First-principles data

| Crystal | Space group | Case | Functional | Remark | Result | measured |
|---|---|---|---|---|---|---|
| fluorite-type NbH2 | Fm-3m | neutral Nb vacancy, 24-atom cell | DFT (PBE) | - | N(E) within ~0.4 eV of E_F 0.396 states/eV per atom | - |
| ZnBi (001) surface | Pbca | 8.2 Å thin film | DFT-LDA | - | mean NN distance 2.578 Å; film thickness (nucleus to nucleus) 6.160 Å; minimum interatomic distance 2.473 Å | - |
| Ge3Si3N8 | Imm2 | - | DFT (PBE) | - | a 5.679 Å; lattice constant b 5.703 Å; cell parameter along the c axis 8.051 Å | - |
| Fe2O3 (0001) surface | R-3c | 8.9 Å thin film | DFT (PBEsol) | - | E_vac − E_F 3.80 eV | work function = 5.4 eV (α, single crystal, (0001) face, polished and annealed) |
| IrRh2Al3 | C2/m | (001) surface, 6.3 Å film | DFT (PBEsol) | - | E_vac − E_F 4.97 eV | - |
| SrZrPd2Sb2 | R3m | - | DFT (PBEsol) | - | bulk modulus 74 GPa | - |
| Sb4Se2STe3 | C2/m | - | SevenNet-l3i5 (machine-learned potential) | - | G_Hill 8.73 GPa; Hill-averaged Young's modulus 21.42 GPa; highest zone-center phonon frequency of the computed cell 193.3 cm-1; excess enthalpy over a mechanical mixture of P-1 Sb4Se3Te3 and P-1 Sb4S3Te3 2.157 meV per atom | - |
| Bi2BrI5 | Cm | neutral bismuth self-interstitial (Bi(i)), 24-atom simulation cell | r2SCAN+D3(BJ) | doubtful: the moment doesn't fit the electron count, so bands are partly filled on this k-mesh | total spin magnetic moment of the cell 0.697 Bohr magnetons; maximum local spin moment 0.214 Bohr magnetons | - |
| MoRuCoPtSi8 | P2/m | - | r2SCAN meta-GGA | - | N(E) within ~0.4 eV of E_F 0.374 states/eV per atom | - |
| loellingite FeAs2 (010) surface | - | 11.7 Å thin film | DFT-LDA | doubtful | mean NN distance 2.286 Å; film thickness (nucleus to nucleus) 10.57 Å; minimum interatomic distance 2.209 Å | - |
| wurtzite GaAs (10-10) surface | - | 6.9 Å thin film | DFT-LDA | - | IP 5.16 eV | GaAs (phase not stated): ionisation energy = 5.47 eV (photothreshold) |
| TiSn2Se6 | P-3m1 | neutral F interstitial, 36-atom cell | PBE+D3(BJ) | doubtful: the cell, or its vacuum, may be too small for this result | displacement d_max of the most displaced host atom 0.713 Å | - |